Simulation summary

formula  space group  system  functional  WF [eV]  measured
orthorhombic MoUC₂  Pnma  (1 0 2) slab  r²SCAN  3.05  -
SmNi2Sb2  P4/nmm  (103) surface, no spin  r²SCAN  4.18  -
orthorhombic In₂IrLa  Cmcm  (1 1 2) slab  r²SCAN  3.74  -
hexagonal Bi₂PtHf₆  P6̄2m  (101̄0) slab  r²SCAN  4.09  -
monoclinic Ti₄BN₂  C2/m  (0 0 1) slab  r²SCAN  3.37  -
tetragonal RuMo₂Nb₃  P4/mmm  (2 1 0) slab  r²SCAN  3.90  -
monoclinic Y₂BC  C2/m  (2 0 1̄) slab  vdW-DF3-opt2  3.59  -
orthorhombic MoNbTa  Fmm2  (0 1 0) slab  r²SCAN  4.73  -
orthorhombic BiBa₃As₄  Immm  (1 1 2) slab  r2SCAN+rVV10  3.40  -
ZrRh2Si2  I4/mmm  (105) surface  r²SCAN  4.31  -
orthorhombic BiSnLa  Cmcm  (1 3 1) slab  r2SCAN+rVV10  3.77  -
orthorhombic Cu₂V  Cmme  (0 0 1) slab  r²SCAN  4.32  -
tetragonal AuPd₂La  P4/mmm  (2 2 1) slab  r²SCAN  3.64  -
orthorhombic AlCo₂Y₂  Immm  (1 1 2) slab  r²SCAN  3.53  -
rhombohedral ZrScC₂  R3̄m  (101̄4) slab  r²SCAN  4.30  -
hexagonal Hf₂YB₆  P6/mmm  (101̄2) slab  PBEsol  3.77  -
1T'-tantalum(IV) telluride  C2/m  (2 0 1̄) slab  r2SCAN+rVV10  4.93  -
tetragonal Mg₆LaGe₂  P4/mmm  (1 0 2) slab  r²SCAN  3.51  -
CsCl-type RuZr  -  (2 1 1) slab  r²SCAN  3.30  -
orthorhombic nickel monosilicide  Pmmn  (1 1 0) slab, spin-paired calculation  r²SCAN  4.77  NiSi (Pnma): work function 4.82 eV
hexagonal SnPt₂Gd  P6₃/mmc  (101̄3) slab  r²SCAN  3.80  -
monoclinic AuRuSb₆  C2/m  (0 0 1) slab  r2SCAN+rVV10  4.77  -
orthorhombic Sr₂NaO  Cmme  (0 0 1) slab  r²SCAN  2.90  -
orthorhombic WScB₃  Cmcm  (1 3 1) slab  r²SCAN  4.18  -